Simulation summary

Cl-substituted 2H-MoS<sub>2</sub> (P63/mmc, 6.25% of the S sublattice, 2.3×10²¹ dopants/cm³), bulk layered crystal, periodic array of neutral dopants, at the undoped r2SCAN+rVV10 lattice, site symmetry 3m, no spin-orbit coupling | TASK on r²SCAN+rVV10 geometries (remark: not checked against measurements; another form is close in energy, and other methods may prefer it; its carriers are neither clearly free nor bound) | energy of the conduction valley at K relative to the valley between Γ and K (undoped host) -0.072 eV